Simulation summary

hydroxylated α-quartz SiO2(0001) surface with a geminal silanol density of 9.7 OH/nm², etch step (*O)2SiF2 + HF(g) → (*O)SiF3 + *OH (HF breaking the Si-O back bond, with a neighbouring group of the surface as the proton's relay), 1.44 nm² surface cell; r2SCAN+rVV10 (remark: this method missed its lab check on barriers; a higher saddle may lie on the way; the saddle covers only a later part of the step); intrinsic barrier from the adsorbed state: 1.04 eV; ΔE_TS (relative to the separated reactants): 0.47 eV
Cl/Si(110), reaction GeCl2(g) + Cl* → GeCl3* (insertion in a surface bond) at a surface Si atom, 1.25 nm² surface cell; rev-vdW-DF2//r2SCAN+rVV10 (remark: not checked against measurements; includes the strain of a crowded layer); forward reaction barrier from the adsorbed state: 1.90 eV; energy of the transition state above the separated reactants: 1.50 eV; reverse barrier: 1.11 eV; overall kinetic barrier (largest cumulative energy climb between any state and a later one): 1.90 eV
otherwise clean Si(001)-2×1, with its top layer of Ge, reaction GeH2* → Ge* + H2(g) (elimination from an adsorbed fragment; the group's H leaves with one of its own H atoms) bridging the two atoms of one dimer (Ge and Ge), 2.36 nm² cell; r2SCAN+rVV10 (remark: not checked against measurements; the surface rearranged as it relaxed); activation energy: 1.09 eV; reverse barrier from the adsorbed products: 0.46 eV
OH- and NH-terminated β-Si3N4(0001) (6.0 OH/nm², 6.0 NH/nm²), reaction O-H* + Ru(tmm)(CO)3 → O-Ru(CO)3(tmm·H)* (Ru(tmm)(CO)3 = tricarbonyl(trimethylenemethane)ruthenium), 1.50 nm² supercell; optB88-vdW//r2SCAN+rVV10 (remark: r2SCAN+rVV10 missed its lab check on barriers; a lower path may exist; the slab has a lower form); transition-state energy relative to the adsorbed state: 1.38 eV; saddle-point energy relative to the isolated reactants: 0.68 eV
hydroxylated (0001) surface of α-Al2O3 with a bridging OH density of 15.3 nm⁻², reaction O-H* + O-BCl2* → (O)2BCl* + HCl (later ligand exchange; following O-H* + BCl3 → O-BCl2* + HCl; the grafted B is bonded to one O of the surface), 1.37 nm² surface cell; RPBE//r2SCAN+rVV10 (remark: r2SCAN+rVV10 missed its lab check on barriers); activation energy: 0.51 eV; reverse barrier from the adsorbed products: 0.96 eV; overall energy barrier including desorption (largest rise from any state to a later one): 0.57 eV
Ge(111), with one H on each top Ge atom, reaction Ge-H* + SiMe3(NMe2) → Ge-SiMe3* + HNMe2 (ligand exchange on a hydrogen-ended surface), 1.25 nm² cell; ωB97M-V//r2SCAN+rVV10 (remark: not checked against measurements); forward reaction barrier from the adsorbed state: 1.17 eV; energy of the transition state above the separated reactants: 0.70 eV; reverse barrier from the adsorbed products: 1.12 eV; overall energy barrier including desorption (largest rise from any state to a later one): 1.17 eV